Computed values

crystal	system	method	remark	thermodynamic transition level ε(+1/0) relative to the valence band maximum of amorphous InGaZn4O7 [eV]
interstitial O near the interface of amorphous Al2O3 on amorphous InGaZn4O7	1.4 Å into the amorphous Al2O3 from interface 2, bonded to 2 Al + 1 In at charge +1, bonded to 2 Al + 1 In at charge -2	TASK	one site in one model; one charge is only metastable; the glass itself may hold the carrier; the defect moves or rebonds away from this site; the same calculation in HSE06 missed its lab check	-0.18
an O vacancy with added NH near the interface of amorphous HfO2 on amorphous InGaZn4O7	0.6 Å into the amorphous InGaZn4O7 from interface 1	HISS	one site in one model; a metastable level in HSE06; the same calculation in HSE06 missed its lab check	1.66